Computed values

We ran r2SCAN+SOC on HfMoN2 (space group Pmma) and found that its density of states within about 0.2 eV of the Fermi energy is 0.237 states/eV per atom.
When AlB3P2Sb2 (space group Cmm2) (at 3 GPa) is calculated with hybrid DFT (HSE06) (remark: doubtful), the calculated band gap is 0.3 eV.
We ran DFT-PBEsol on vacancy-ordered double perovskite cesium zirconium bromide (space group Fm-3m) (remark: doubtful) and found that its electron effective mass m* is 1.48 m_0.
We ran DFT-PBEsol on Na2GeBr2Cl2 (space group Cmmm) (+2% uniaxial strain along [010]) and found that its mean atomic volume is 27 Å³ per atom.
We ran PET-OMat-S (machine-learned potential) on Li2HfBr2I4 (space group C2/m) and found that its mean atomic volume is 39 Å³ per atom.
When Mg2Hg2Se3Te (space group P3m1) is calculated with HSEsol, the calculated band gap is 0.8 eV.
We ran DFT-PBEsol on Sc2Cu3Zn (space group P-3m1) (on the lattice of Sc2Ir3Zn) and found that its ρλ along the c-axis is 9.153 10⁻¹⁶ Ω m².
We ran DFT-PBEsol on CuPN2 (space group I-42d) (+0.75% axial strain in the [110] direction) and found that its calculated band gap is 1.8 eV.
When Ta2PdRh3Al2 (space group I4mm) is calculated with RPA@r2SCAN, the heat of formation is -0.8 eV per atom.
We ran mBJ on Ga3AsSb2 (space group Imm2) and found that its calculated direct band gap is 0.782 eV.
We ran DFT (r2SCAN) on NbW6 (space group R-3m) and found that its electron-phonon resistivity at 300 K is 5 uOhm cm.
When Li3VSe2Te2 (space group Cmm2) is calculated with DFT-PBEsol, the heat of formation is -0.7 eV per atom.